transition-state theory on r2SCAN+rVV10 (no better than guessing on published processes) gives the initial uptake of bis(cyclopentadienyl)ruthenium with no inhibitor on uncovered Ru(0001) versus uncovered amorphous Al$_{2}$O$_{3}$ (10 Pa precursor partial pressure) (remark: this method missed its lab check on sticking probabilities; first steps on ideal surfaces, not a film's selectivity; one patch of a glass that a learned potential made; this approach missed its lab check on selectivity; uptake on Ru(0001) may be too high; uptake on bare Al2O3 may be too low) a log10 uptake-rate selectivity of Ru(0001) over bare Al$_{2}$O$_{3}$ at 150 °C of 21.5.